Simulation summary

K2NaMnO4 (Fddd) was studied in HSE06, on the structure from r2SCAN+U, of the electrons alone, at long wavelengths, where its double refraction equals 0.025 and its refractive index n equals 1.670.

Within Boltzmann equation in the hybrid HSE06, NiYF₅ (C2/c) is found to have a HSE06 BTE fraction of phonon thermal conductivity arising from intermode tunneling at 300 K of 12.32 % and a mean ratio of phonon linewidth to phonon frequency at 300 K from the Boltzmann equation with HSE06 force constants of 3.35 %.